First-principles data

Crystal & Symmetry & Case & Theory & Remark & Result \\
\hline
Ag6Al & R-3 & (0001) surface, 7.0 Å film & HISS & doubtful & density of states N(E) averaged over approximately E$_{F}$ ± 0.2 eV 0.298 states/eV per atom \\
AlCo$_{2}$Ga & - & (110)-oriented film, about 8 Å thick, with manganese in place of the outermost aluminum & r²SCAN & - & calculated energy gap 0.0 eV \\
BiHfSbZr & P$\bar{3}$m1 & Ge dopant on a Sb site (GeSb) (next to 6 Zr), 1 of 8 replaced & r²SCAN & - & substitution energy -0.7 eV \\
MoN$_{2}$Nb & P$\bar{6}$m2 & - & optB88-vdW & - & density of states N(E) averaged over approximately E$_{F}$ ± 0.4 eV 0.441 states/eV per atom \\
CHf$_{4}$N$_{3}$ (10$\bar{1}$0) & P$\bar{3}$m1 & slab thickness = 10.9 Å & r²SCAN & - & density of states N(E) averaged over approximately E$_{F}$ ± 0.2 eV 0.279 states/eV per atom \\
CaGa$_{4}$Ti$_{2}$ (100) & I4/mmm & slab thickness = 6.8 Å & r²SCAN & - & E$_{surf}$ 1.5 J/m2 \\
Li$_{2}$NbO$_{6}$Ta & P4mm & - & r²SCANh & - & calculated maximum gap around the Fermi energy 3.341 eV; calculated ε(lowest unoccupied) − ε(highest occupied) 3.341 eV \\
gallium(III) antimonide & - & Ir dopant on a Ga site (IrGa), 1 of 16 replaced & GGA-PBEsol & - & calculated ε(lowest unoccupied) − ε(highest occupied) 0.000 eV \\